With optB88-vdW, we obtain for V_Ni^{0} in Ni2SbPS6 (P31m) (supercell size: 30 atoms) (remark: doubtful: the moment doesn't fit the electron count, so bands are partly filled on this k-mesh) a total magnetic moment per cell of 1.187 μ_B and a maximum atom-resolved spin moment of 0.162 μ_B.
Calculations on the (11-20) face of rhombohedral perovskite lanthanum gallium oxide (11.1 Å thick layer) with GGA-PBEsol yield an E_surf of 1.09 J m-2.
With LDA, we obtain for ditantalum pentoxide (Ta2O5) (Cmmm) a calculated bandgap energy of 2.07 eV. In experiments on Ta2O5 (phase not stated), the band gap is 4.0 eV.
Calculations on the (010) face of ordered Sn0.5Si0.5O2 (Cmmm) (9.6 Å thick layer) with LDA yield an E_vac − E_VBM of 7.26 eV.
Calculations on Pb substituting for Sb (6-fold site) in GeSb4Te4 (P-3m1) (1 in 16) with GGA-PBE yield an energy of substitution of -0.70 eV.
Calculations on ordered V2CoNiSi0.5Ge1.5 (Fmm2) with BLYP yield a maximum atom-resolved spin moment of 0.681 μ_B.
Calculations on Zn2SeTe (P3m1) with GGA-PBEsol yield a volume per atom of 25.2 Å³ per atom.
Calculations on the (110) face of copper (Cu) (11.3 Å thick layer) with GGA-PBE yield a DOS near E_F (about ±0.2 eV) of 0.273 states/eV per atom.
Calculations on the (010) surface of SnGe3Te4 (Cm) (4.2 Å film) with GGA-PBEsol yield an EA of 4.03 eV.
With r²SCAN, we obtain for IrWO5 (Pm) a magnetization M of 0.00 μ_B/atom.
With LDA, we obtain for the (111) face of palladium (Pd) (13.4 Å thick layer) (remark: doubtful: it includes the strain energy of another functional's geometry) an E_surf of 1.91 J m-2. In experiments on Pd (fcc, Fm-3m), the mean surface energy is 2.1 J/m².
With GGA-PBE, we obtain for the (111) face of antifluorite dimagnesium stannide (11.8 Å thick layer) an average nearest-neighbor distance of 2.890 angstrom, a film thickness (nucleus to nucleus) of 9.264 angstrom and a shortest interatomic distance of 2.840 angstrom.